Computed values

gaseous Al2(NMe2)4(Me)2, from the crystal with space group P21/c, 4 formula units per primitive cell, hypothetical packing copied from the Ga analogue, an ordered model of a disordered crystal; rev-vdW-DF2; dipole moment: 0.42 D; mean Al-N bond length: 1.930 Å; mean Al-C bond length: 1.974 Å
amorphous In-Ga-Zn-O (In:Ga:Zn = 1:1:2), O atom (neighbours Ga at 1.80 Å (which has 4 O), Ga at 2.06 Å (6 O), In at 2.11 Å (5 O); 3.51 Å from the defect) at an O vacancy (charge 0; the missing O was bonded to 1 In, 1 Ga and 2 Zn; nearest metals Zn at 1.6 Å, Zn at 1.7 Å, In at 2.1 Å, Ga at 2.9 Å and Ga at 3.7 Å); HSE06 ΔSCF on r²SCAN geometries (remark: not checked against measurements; a learned potential made the glass; includes a lasting rearrangement of the glass); core-level O 1s binding-energy shift (relative to its element's mean in the defect-free film): -0.16 eV
tungstenite (tungsten disulfide) in P6_3/mmc, no. 194, Er(W) defect; r²SCAN+rVV10 (remark: the spin is unsure); unpaired electrons outside 4f shells (charge 0): 1; unpaired electrons outside 4f shells (charge -2): 1; unpaired electrons outside 4f shells (charge -3): 0.0
the aqueous cleavage of the As-O bond of As(OH)2-OAs(OH)2 (a cluster model of the native oxide of a III-V compound of As) by H2O2 (keeping its O-O bond), 3 further explicit waters, etchant at 1 mol/L, direct path with no adduct; ωB97M-V/C-PCM//B3LYP-D4 (remark: this method missed its lab check; the change with temperature is unreliable; a lower path may exist); log10 of the Eyring rate per bond in s⁻¹ (80 °C, 1 mol/L of etchant): -1.3
hydroxylated monoclinic HfO2(-111), with 2.3 terminal OH and 2.3 bridging OH per nm², surface Hf atom (bonded to 6 O, and to Cl of the adsorbate; 1.6 Å below the adsorbate-free surface's top heavy atom) beside intact adsorbed SiMe3Cl, coverage 0.76 per nm²; r²SCAN ΔSCF on r²SCAN+rVV10 geometries (remark: its lab check passed, but had no case like this; its calibration, in a metal, may not carry over; at best metastable, as a reacted form is lower; less sure for a transition metal in a compound); core-level Hf 4f7/2 binding energy (from the vacuum level of the adsorbate-free surface, calibrated to one measured line): 21.62 eV
gas-phase reaction In(NHMe)3 → InH(NHMe)2 + HN=CH2; ωB97M(2)//PBE0-D3(BJ) (remark: not checked against measurements); reaction enthalpy at 298 K: 94.7 kJ/mol
methylated amorphous SiO2 (a model of SiOCH), with 2.8 Si-CH3 and 1.4 OH per nm², MoCl5 adsorbed on a full inhibitor layer of bis(dimethylamino)dimethylsilane (bound by SiMe2(NMe2)2 + H* → SiC4H12N* + C2H7N; 0.7 per nm²), 1.45 nm² cell, gas at 10 Pa; transition-state theory on optB88-vdW//r²SCAN+rVV10 (remark: not checked against measurements; one patch of a glass that a learned potential made; the adsorbed precursor is ionized, so this holds only at about one per cell; the slab may have a lower form; with estimated vibrations); log10 of the equilibrium fractional coverage by the intact molecule, ignoring reactions (400 °C): -5.8
free pair of neutral manganese and barium atoms, lowest electronic state found, relative to the separate atoms; scalar-relativistic MP2 (remark: not checked against measurements); interaction energy (0.4 Å apart): 4081.6 eV; interaction energy (0.45 Å apart): 2918.3 eV; interaction energy (0.5 Å apart): 2085.6 eV; interaction energy (0.6 Å apart): 1124.2 eV; interaction energy (0.7 Å apart): 659.0 eV; interaction energy (0.8 Å apart): 405.7 eV
indium cluster (n = 2) on a bare GaN(10-10) substrate, lowest form found, unreacted with the surface; PBEsol (remark: the same calculation in r2SCAN+rVV10 missed its lab check); binding energy per atom against isolated adatoms (positive if bound): 0.20 eV; energy to detach one atom as an isolated adatom: 0.40 eV; binding energy per atom against free atoms (positive if bound): 2.34 eV
isolated Zn atom on a suspended pristine 1H-MoTe2 monolayer, where it lands, in a periodic sheet of 63 atoms; HSE06+rVV10 on r²SCAN+rVV10 geometries; highest filled level relative to the vacuum (on the atom's side): -5.32 eV; lowest empty level relative to the vacuum (on the atom's side): -3.79 eV
gas-phase formation of BCl2SiH3 and SiH3Cl from BCl3 and Si2H6 by silylation; PW6B95-D3(BJ)//ωB97X-D3(BJ) (remark: not checked against measurements); activation enthalpy at 298 K (from separated reactants, singlet path): 139.3 kJ/mol
elementary step cyclo[C(C(C)(CH3))CHCC(CH2)CHCH]* -> cyclo[C(C(C)(CH3))CCC(CH2)CHCH]* + H* on the Ru(0001) surface; harmonic transition-state theory on r²SCAN+rVV10//rev-vdW-DF2 (remark: the same calculation in rev-vdW-DF2 missed its lab check on barriers); log10 of the forward rate constant in s⁻¹ (200 °C): 3.8; log10 of the forward rate constant in s⁻¹ (300 °C): 5.6; log10 of the forward rate constant in s⁻¹ (400 °C): 6.8; log10 of the backward rate constant in s⁻¹ (300 °C, per site at unit coverages): 7.2
free pair of neutral sulfur and lanthanum atoms, lowest electronic state found, classical scattering by the repulsive part of the potential, by centre-of-mass energy; scalar-relativistic PBE0 (remark: not checked against measurements); momentum-transfer cross section (at 100 eV): 4.63 Å²; momentum-transfer cross section (at 300 eV): 2.77 Å²; momentum-transfer cross section (at 1000 eV): 1.36 Å²; momentum-transfer cross section (at 3000 eV): 0.656 Å²
bare TiN(100), reaction AlMe3 → C3H8Al* + H* (by C-H scission, on the surface's metal atoms; AlMe3 = trimethylaluminium), 1.16 nm² cell; rev-vdW-DF2//r²SCAN+rVV10 (remark: not checked against measurements); reaction energy (from the separated reactants to the adsorbed products): -0.49 eV
CH3C(O)CHC(CH2)O adsorbed on Al/Co-terminated CoAl(110); r²SCAN+rVV10//rev-vdW-DF2 (remark: the same calculation in rev-vdW-DF2 missed its lab check; the slab's lower magnetic state isn't used); formation energy (against CH4(g), H2O(g) and H2(g)): 4.36 eV
aqueous [In(C2H7NO)(OH)(H2O)3]²⁺, distorted octahedral, singlet, ligand bound by 1 alcohol OH and 1 amine N, protonated at coordinated alcohol O; ligand, in any protonation state: ethanolamine; ωB97M-V/SMD//B3LYP-D4 with no outer waters; HOMO energy: -10.947 eV; LUMO energy (may be a diffuse state): 0.039 eV; continuum solvation energy: -947.6 kJ/mol; dipole moment (about the center of mass): 11.38 D
silicon carbide in P6_3mc, no. 186, Ti substituting for Si at the C-core basal-plane 90° Shockley partial, 4H polytype, Burgers vector 1/3⟨1-100⟩, line along ⟨11-20⟩, glide plane (0001), core structure: glide set, with the single-period reconstruction, one defect per 12.3 Å of line; r²SCAN; distance from Ti to its nearest atom (in the bulk, charge 0): 2 Å; Löwdin charge of Ti (in the bulk, charge 0): 1.18 e; relaxation volume (in the bulk, charge 0): 5.3 Å³
H-terminated Si0.5Ge0.5(001)-(2×1) at the in-plane lattice parameter of Si (−2.0% strain), reaction H* + H* → H2(g) (recombinative desorption) at neighbouring atoms of two dimers in one row (Ge-H and Ge-H), 2.36 nm² cell; r²SCAN+rVV10 (remark: one random arrangement of the alloy); zero-point correction to the reaction energy (to the separated products): -0.14 eV
gas-phase DI process [CuI]2 + e⁻ → CuI + CuI⁺ + 2 e⁻; B2GP-PLYP-D3(BJ)//ωB97X-D3(BJ) (remark: not checked against measurements; includes a large, rough spin-orbit shift); thermochemical threshold energy at 0 K: 11.29 eV
substitutional La on the Hf site in the Ti3AlC(001)/m-HfO2(001)/Ti3AlC(001) metal–insulator–metal stack, 2.8 Å from the electrode's outer plane at interface 1, at a site bonded to 6 O, 7.5×10¹³ per cm²; HSE06 (remark: one site in one model; run without spin; only its sign was checked against measurements); shift of the electron barrier (positive if the effective work function rises): 0.12 eV
OH-terminated a-MoO3 (4.1 OH/nm²) as a model for molybdenum native oxide, reaction [C4H9O3P]H* + HfCl4 → [C4H9O3P]HfCl3* + HCl at a full inhibitor layer of butylphosphonic acid (bound by BuPO3H2 + OH* → PC4H10O3* + H2O; 3.4 per nm²), 1.46 nm² cell, gas at 10 Pa; transition-state theory on ωB97M-V//r²SCAN+rVV10 (remark: not checked against measurements; a chelated product may be lower; from a constrained structure, not a true saddle; one patch of a glass that a learned potential made; with estimated vibrations); log10 of the reverse rate constant in s⁻¹ (250 °C): 9.1
Ti(CH3)2Cp2 adsorbed on Al-terminated Al3Ti(110) precovered with 2.7 CH3CH(CH2)CH3 per nm², 1.87 nm² cell; rev-vdW-DF2 (remark: this method missed its lab check on clean surfaces; the program warned about an electronic state; an adsorbed state may be short-lived; it may split as it lands); adsorption energy (negative if bound): -0.92 eV
F on O's site in amorphous In2O3, at an O site originally bonded to In at 2.15 Å, In at 2.17 Å, In at 2.20 Å, In at 2.33 Å, Fermi level at the conduction band minimum, against ½F2 and ½O2; r²SCAN (remark: a learned potential made the glass; not checked against measurements; one site in one model); formation energy (charge +1): -1.29 eV
the reaction CH3NHCH* → CH3NHC* + H* on Ni(111); rev-vdW-DF2; C-H distance in the transition state (breaking bond): 1.52 Å; magnitude of the transition state's imaginary frequency (rigid slab): 664 cm-1; net Bader charge on the adsorbate in the transition state: -0.16 e; zero-point correction to the forward barrier: -0.14 eV
AuCd3 in P6_3cm, no. 185, r2SCAN structure; r²SCAN + Boltzmann transport with a constant relaxation time (remark: this method missed its lab check on Hall coefficients for a constant mean free path); ordinary weak-field Hall coefficient at 295 K (negative if electron-like) (field along a): 2.21 ×10⁻¹⁰ m³/C; ordinary weak-field Hall coefficient at 295 K (negative if electron-like) (field along c): -0.050 ×10⁻¹⁰ m³/C; ordinary weak-field Hall coefficient at 295 K (negative if electron-like) (averaged over directions): 1.46 ×10⁻¹⁰ m³/C
free-standing (100) slab of polar orthorhombic (Pca21) ZrO2 with 3 cation layers, polar axis c, bare; r²SCAN+rVV10 (remark: not checked against measurements; the film left that phase as it relaxed, and what it became depends on the search); mean bond length of O bound to 2 cations (at the surface): 2.02 Å; mean Bader charge of O bound to 2 cations (at the surface): -1.27 e; mean bond length of O bound to 4 cations (at the surface): 2.26 Å; mean Bader charge of O bound to 4 cations (at the surface): -1.33 e
Ge(001)-2x1:H, reaction PH3(g) + H* → PH2* + H2(g) (exchange with a surface group; the two bonds swap partners) at a surface Sn atom next to Ge, 2.56 nm² cell; r²SCAN+rVV10; length of the new P-Sn bond in the product: 2.53 Å
breakup of the free negative ion GeClBr3⁻ into GeBr3 and Cl⁻ fragments; ωB97M-V//ωB97X-D3(BJ) (remark: not checked against measurements); dissociation energy at 0 K: 2.28 eV
amorphous In-Ga-Zn-O (In:Ga:Zn = 2:2:1), O atom (bonded to 2 In and 1 Ga; 3.88 Å from the defect) at interstitial H (charge -1; as a hydroxyl; nearest metals Ga at 2.5 Å, In at 2.7 Å, Ga at 3.2 Å, In at 3.2 Å and Ga at 3.5 Å); LAK on r²SCAN geometries (remark: such values missed their lab check; a learned potential made the glass; it may ionize in a larger cell; metals trap two of the electrons, and in HSE06 such forms are almost never as stable as charge +1; includes a lasting rearrangement of the glass; the sign means little, as η is near 1); quadrupole coupling C_Q of ¹⁷O: -4.76 MHz
association complex formed by Rh(CH2CHCH2)(CO)2 and Al(CH3)3 in the gas phase before they exchange ligands to yield Rh(CH3)(CO)2 and Al(CH2CHCH2)(CH3)2, singlet; ωB97M-V//ωB97X-D3(BJ) (remark: not checked against measurements); enthalpy at 298 K relative to the separated reactants: -58.0 kJ/mol
Ce-substituted HfO2 with the tetragonal P42/nmc structure and an Ce cation fraction of 6.25%, clamped to the polar phase's (111) plane at 0% biaxial strain, in its own lowest orientation, one quasi-random Hf30Ce2O64 cell; r²SCAN+rVV10; volume per cation site: 33.44 Å³; mean in-plane stress (positive if tensile): 0.2 GPa
zinc blende GaN with Zn on 12.5% of the cation sites and Si on 12.5% of the cation sites, stress-free, one quasi-random Ga36Zn6Si6N48 cell; r²SCAN+rVV10; volume per cation site: 22.12 Å³